Computed values

Q: What does r2SCAN+rVV10 give for a loss peak (mostly the antisymmetric N-H stretch of weakly hydrogen-bonded NH2 bonded to Si; the lower in wavenumber of 2 such) in the infrared difference spectrum (after less before, reacting groups only, field normal to the surface, 20 cm-1 line width) of the step N-H* + HfCl4 → N-HfCl3* + HCl on α-cristobalite SiO2(101) at a coverage of 4.9 NH2 nm⁻² (in-plane cell area of 1.6 nm²) (remark: not checked against measurements; one of several forms of this termination; the product may have lower forms)?
A: The IR intensity loss per cell (equivalent single line of the same peak height) is 7.7 km/mol.

Task: estimate the r2SCAN+rVV10 result for a loss peak (mostly the symmetric Si-H stretch of SiH2 bonded to C and Si) in the infrared difference spectrum (after less before, reacting groups only, field normal to the surface, 20 cm-1 line width) of the step SiH2CH3* → SiH* + CH4(g) (at two bonded surface atoms (Si-SiH2CH3 and Si-H)) on otherwise H-terminated Si(110) (in-plane cell area of 1.3 nm²) (remark: not checked against measurements; this method's intensities are noisy on Si and Ge, and weak ones by twofold or more; the product may have lower forms).
Answer: IR intensity loss per cell (equivalent single line of the same peak height) 6.1 km/mol